DFT results

r2SCAN+rVV10 run on AgZnBi intermetallic (C2/m, No. 12) finished: interlayer binding energy without relaxation of the isolated layer = 42.8 meV/Å^2, interlayer d-spacing of the bulk = 7.20 Å, nearest atom-pair distance across the interlayer gap = 3.54 Å
DFT-HSE06 run on Ag2CdSnSe3S (Cm, No. 8), In_Cd finished: (+1/0) thermodynamic transition level above the valence band edge = 0.81 eV, donor ionization energy (+1/0) = 0.01 eV
r2SCAN+rVV10 run on Cd0.875Mg0.125GeAs2 (I-42d), random alloy finished: mixing energy = -0.1 meV/atom, alloy interaction parameter = -0.005 eV per shared site, mass per unit volume = 5.41 g/cm³, excess volume over the linear Vegard interpolation between end members = 0.0 %
DFT-r2SCAN run on weberite-type Ag2MgGaF7, Va_F[0], Wyck. 8h, x/a = 0, y/b = 0.09, z/c = 0.28, F-rich chemical potentials finished: defect formation energy without geometry optimisation = 5.13 eV, change in total magnetic moment = 1 μ_B
r2SCAN with HSE06 band edges run on Ga2S3 (gallium(III) sulfide) (Imm2, No. 44), Mg_Ga finished: zero-phonon line energy E_ZPL for capture of an electron by the defect with charge 0 = 1.75 eV, lattice reorganization energy λ (e⁻ capture, initial q = 0) = 0.54 eV, mean energy of the phonons coupled to electron capture by a center of charge 0 = 31 meV, S (Huang–Rhys, lower bound) for e⁻ capture at q = 0 = 17.4, classical activation energy for non-radiative electron capture by a centre of charge 0 = 0.68 eV, emission peak energy for radiative electron capture in charge state 0 = 1.21 eV
r2SCAN with HSE06 band edges run on Ti2Rh2SbAs (Pm, No. 6), C_As, lattice site 1a (0.25 0 0.24), growth environment most favourable for its incorporation (remark: further charges may be stable) finished: formation energy with the Fermi level at midgap = 4.25 eV
DFT-HSE06 run on Y3AlO6 (R-3), (11-20) surface, ending in half a plane of O over Y, from the bulk band edges finished: CBM depth below vacuum = -0.24 eV
DFT-r2SCAN run on hafnium zinc nitride (Hf3ZnN) (Cmcm, No. 63), (010) slab, outermost layer Zn, subsurface 2 Hf finished: workfunction = 4.55 eV
r2SCAN+rVV10 run on PbxMg1−xS (x = 0.255) (Fm-3m, No. 225), disordered solid solution finished: volume per atom = 19.9 Å³/atom
DFT-r2SCAN run on barium europium rhenium oxide (Ba2EuReO6) (Fm-3m, No. 225), (100) slab, outermost layer half a plane of Ba, subsurface O finished: workfunction = 1.38 eV
DFT-r2SCAN run on (001)-oriented ordered Hf0.5Zr0.5O2 surface (P-4m2, No. 115), outermost layer O, subsurface Zr, from the bulk band edges finished: CBM depth below vacuum = 3.33 eV
DFT-r2SCAN run on Pt8Al21 (I41/a), (101) surface, ending in Al over PtAl2 finished: mean tensile surface stress (τ_11 + τ_22)/2 = 1.9 N/m
r2SCAN+rVV10 run on ScSiSe3 (R-3, No. 148) finished: formation energy = -1.22 eV atom⁻¹
r2SCAN+rVV10 with HSE06 band edges run on potassium lithium indium arsenide (K2LiInAs2) (Cmce, No. 64), Pm_In, at the defect's most favorable μ limit finished: formation energy with the Fermi level at midgap = 0.40 eV
r2SCAN+rVV10 with HSE06 band edges run on ZnBr2 (I41/acd), Br vacancy, site 32g at 0.01 -0.0 0.88, in the growth that favours it most finished: formation energy E_f of the defect with charge +1 for a Fermi level at the top of the valence band = -1.18 eV, formation energy E_f of the defect with charge 0 for a Fermi level at the top of the valence band = 1.84 eV, formation energy E_f of the defect with charge -1 for a Fermi level at the top of the valence band = 4.30 eV
r2SCAN+U run on (0001)-oriented CsFe3(SeO3)2F6 surface (P-3m1, No. 164), outermost layer half a plane of Cs, subsurface 3 O finished: Cs surface-atom displacement along the outward normal, referenced to the slab center = -0.43 Å